DFT results

NaMgSb [P4/nmm] by r²SCAN+rVV10 -> Mg–Sb nearest-neighbor distance 2.88 Å, Na–Sb nearest-neighbor distance 3.15 Å